Simulation summary

Crystal & Case & Method & Result \\
\hline
Si-terminated MnP-type RhSi(011) with one Si atom replaced by Sc at a depth of 1.4 Å & lattice parameters b < a < c & rev-vdW-DF2 & Δz of Sc from the topmost clean-surface atoms (positive outward) -1.53 angstrom; distance of Sc from the ideal lattice position 0.53 angstrom; d$_{min}$(Sc–Rh) 2.53 angstrom; d$_{min}$(Sc–Si) 2.75 angstrom; QTAIM charge of Sc 1.42 e; maximum host-atom displacement 0.54 angstrom \\
Sc substituting for one Si atom at a depth of 4.6 Å in Si-terminated NiSi$_2$(111) & - & rev-vdW-DF2 & Δz of Sc from the topmost clean-surface atoms (positive outward) -4.55 angstrom; distance of Sc from the ideal lattice position 0.07 angstrom; d$_{min}$(Sc–Ni) 2.46 angstrom; d$_{min}$(Sc–Si) 2.74 angstrom; QTAIM charge of Sc 1.36 e; maximum host-atom displacement 0.22 angstrom \\